Au<sub>3</sub>Ga<sub>3</sub>SSe<sub>5</sub> (Cm), same cell size and shape as In<sub>3</sub>Ga<sub>3</sub>SSe<sub>5</sub>
functional: r2SCAN+D3(BJ)
mean distance to the nearest neighbour: 2.423 Å
mean distance from the Au site to its 4 nearest neighbours: 2.704 Å

Pd7Ga (Fm-3m), on the lattice of Pd7Sn
functional: r2SCAN
mean distance to the nearest neighbour: 2.796 Å
mean distance from the Ga site to its 12 nearest neighbours: 2.796 Å